DFT results

[r²SCAN+rVV10] ordered K0.8Na0.2I [R-3m]: me* in the ab plane = 0.33 m₀, effective mass of electrons along the crystallographic c axis = 0.34 m₀
[r²SCAN] ZrMnLa2S6 [P2_1/c]: magnitude of the Mn quadrupole coupling constant = 17.6 MHz, highest ν_NQR(Mn) = 4.99 MHz, electric field gradient Vzz at Zr = 3.30 ×10²¹ V/m², EFG asymmetry (Zr) = 0.39, magnitude of the Zr quadrupole coupling constant = 14.0 MHz, highest ν_NQR(Zr) = 4.10 MHz
[r²SCAN+rVV10] C34H20N2O8 [P-1]: electron effective mass at 5° from [110] = 10 m₀, electron effective mass at 6° from [1−10] = 13 m₀
[r²SCAN] U2Rh2In [P4/mbm]: shortest U–Rh distance = 2.77 angstrom, shortest Rh–In distance = 2.95 angstrom
[r²SCAN] pyrochlore dysprosium ruthenate: per-atom electron population of the occupied Dy(5d) states = 1.1, DOS-weighted average of E − E_VBM over occupied Dy 5d states = -4.73 eV, per-atom electron population of the occupied Ru(4d) states = 5.9, DOS-weighted average of E − E_VBM over occupied Ru 4d states = -3.60 eV, per-atom electron population of the occupied O(2p) states = 4.9, DOS-weighted average of E − E_VBM over occupied O 2p states = -4.30 eV
[r²SCAN] InRhGd [P-62m]: plasma frequency = 2.57 eV, rms Fermi velocity ⟨v_F²⟩^(1/2) = 3.03 ×10⁵ m/s, interconnect figure of merit ρλ = 25.3 ×10⁻¹⁶ Ω m², minimum plasma energy ħω_p = 2.06 eV, maximum Drude plasma frequency = 3.37 eV, ρ × λ (best axis) = 16.4 ×10⁻¹⁶ Ω m²
[r²SCAN] Li2ZnGeO4 [Pc]: B/G ratio = 2.00, longitudinal sound velocity = 6.03 km s⁻¹, transverse elastic wave velocity vt = 3.30 km s⁻¹, Debye sound velocity vD = 3.68 km s⁻¹, Debye characteristic temperature = 496 K, glass limit of κ_lat = 1.4 W/m·K
[r²SCAN+U] SrNi2FeP3O12 [Imma]: bulk modulus B = 121 GPa